Calculated properties

Q: What does r2SCAN+rVV10 give for the reaction WF4* → WF3* + F* (further dissociation; following WF6 → WF5* + F* and then WF5* → WF4* + F*; the grafted W is bonded to four W of the surface) on bare W(110) surface (1.13 nm² surface cell)?
A: The ZPE correction to Ea is -0.02 eV and the difference in zero-point energy between products and reactants (products minus reactants) is -0.01 eV.

Task: estimate the LDA result for a bilayer of α-In2Se3-type Ga2Te3 (fourfold side up) on α-In2Se3-type Ga2Te3 (fourfold side down) in AbBcA BaCcB stacking (sites lettered from the bottom, anions in capitals) (remark: not checked against measurements; rough, as the gap is nearly or fully closed; a layer's own planes slip at some shifts, so it may keep its form only by symmetry).
Answer: VBM relative to the vacuum level above -4.387 eV and conduction-band minimum (CBM) measured from the upper-surface vacuum level -4.513 eV

Q: What does PBEsol ΔSCF on r2SCAN+rVV10 geometries give for a C atom (in C12H33HfN4; bonded to 3 H and N; one of 4 alike) of reacted Hf(NEtMe)4 (turned into C12H33HfN4 (with H from the slab, on O)) on amorphous Al₂O₃ surface with OH at an areal density of 7.2 nm⁻² (coverage 0.45 × 10¹⁴ cm⁻²) (remark: not checked against measurements; one small patch, and a learned potential made the glass; the surface is metastable, as it has a lower form; other products may be lower)?
A: The core-level C 1s binding-energy shift relative to C bonded to 3 H and N in gaseous Hf(NEtMe)4, a mean over 4 such atoms is -0.21 eV.

Task: estimate the r2SCAN+rVV10 result for initially adsorbate-free bixbyite Y₂O₃(111) with 4.6 O per nm² swapped for S (1.94 nm² surface cell) (remark: a rebuilt layer, which a real surface needn't reach; from a provisional projection).
Answer: mean ICOHP of the intact Y–O back bonds before modification, for surface Y bonded to 1 S of the added atoms -3.69 eV and bond-averaged ICOHP for intact back bonds from surface Y with 1 added S to neighboring O, after modification -3.98 eV

Q: What does PBEsol ΔSCF on HSE06 geometries give for a Hf atom (bonded to 6 O at 2.02 to 2.31 Å; 2.2 Å from the defect's centre; 1.3 Å into the amorphous HfO2 from the SiO2/HfO2 interface nearest the channel's upper face) at an O vacancy (charge +2; 0.1 Å into the amorphous HfO2 from the SiO2/HfO2 interface nearest the channel's upper face) in a stack of (001) silicon with HfO₂ over an interlayer of SiO₂ (remark: atoms' shifts narrowly missed their lab check; one small model of the interface; includes a wider rearrangement of the stack; atoms move off their sites; a final state kept from drawing electrons into an empty level; the frozen core made Hf's shifts 21% too large in test molecules)?
A: The core-level shift (CLS) of Hf 4f from its mean binding energy inside the pristine (defect-free) amorphous HfO₂ is 0.29 eV, the Hf 4f ΔBE (initial-state part, ref. mean BE inside a-HfO₂ without the defect) is 0.19 eV and the total minus initial-state Hf 4f BE shift, both measured from the mean line inside the amorphous HfO₂ with the defect absent is 0.10 eV.

Q: What does r2SCAN+rVV10 give for wurtzite AlN doped with Y (16.7% of all cation sites), with the dopants restricted to alternating c-planes (mechanically free, Al₄₀Y₈N₄₈ cell, lowest of the unconstrained pathways found for reversing the polarization of 48 formula units)?
A: The volume per cation site at the transition state is 23.36 Å³, the axial ratio c/a at the transition state is 1.602 and the calculated energy band gap (at the transition state) is 3.20 eV.

Q: What does DD-PBE0 on HSE06 geometries give for a defect pair of substitutional O and substitutional Ge in C (#227) (charge -1, spin 1/2, about C1 symmetry, nucleus: Ge with 1 O at 1.71 Å and 4 C at 1.81 to 2.24 Å, part of the defect, 2.57 Å from the atom with the most spin)?
A: The CQ(⁷³Ge) is -38.5 MHz and the ∫(ρ↑ − ρ↓) dV over the atom's Voronoi cell is 0.004 electrons.

Q: What does PBEsol give for the band of the Ga-O stretch of O bonded to Ga and Si (one mode per cell) at the reacting site before the step O-SiH2(NEt2)* + H2O → O-SiH2(OH)* + HNEt2 (earlier: SiH2(NEt2)2 binds at O-H and loses NEt2 as HNEt2) on a-InGaZnO₄ with 6.9 surface OH sites per nm² (cell area 1.2 nm²) (remark: not checked against measurements; one small patch, and a learned potential made the glass; rough, from few k-points)?
A: The absolute IR intensity A per cell (E ∥ surface, both directions summed) is 12 km/mol.